[TASK] monoclinic CH₃Br in P2₁/c: mean electron effective mass = 1.33 m_e
[r2SCAN] tetragonal InAgSe₂ in P4₂/m: mean electron effective mass = 0.41 m_e
[LDA] tetragonal Ga₂AgNaSe₄ in I4̄2m: mean electron effective mass = 0.08 m_e
[r2SCAN+D3(BJ)] monoclinic C₃H₄I₂O₂ in P2₁/c, at 1.5 GPa (remark: doubtful): mean electron effective mass = 5.09 m_e
[PBEsol] Sb4S3Se3, sheet: mean electron effective mass = 0.16 m_e
[PBEsol] monoclinic Cu₂Ba₂Te₂Se in C2/m: mean electron effective mass = 0.43 m_e
[PBEsol] monoclinic AuNaCaGeS₄ in C2, ε_biax = -4.5% in the (010) plane, all other strains zero: mean electron effective mass = 0.51 m_e
[optB88-vdW] monoclinic C₆H₈N₂O₂ in P2₁/c, -1.2% biaxial strain parallel to (001): mean electron effective mass = 2.76 m_e